Calculated properties

Within r²SCAN, Zn occupying Ti sites at the (113) twin plane in C54 TiSi2 (coverage of 1.4 solute atoms per nm², with c the longest axis and a the shortest) is found to have a min. Zn-Si interatomic distance, d_min of 2.50 Å, a min. Zn-Ti interatomic distance, d_min of 3.10 Å, a Bader-analysis charge state of the zinc solute (negative = electrons gained) of 0.12 e and a normal expansion relative to the clean grain boundary of 0.03 Å.